Computed values

[RPBE on rescaled PBEsol geometries] cobalt metal (Co) (Fm-3m), atomic chlorine adsorbed on the (111) surface, unreconstructed vicinal (332), close-packed B-type steps (triangular microfacet), terrace width 11.3 Å, one Cl per 7.3 Å of step length, Cl at a step site bound to 2 step-edge Co: μ(Cl) = 0.1 Bohr magnetons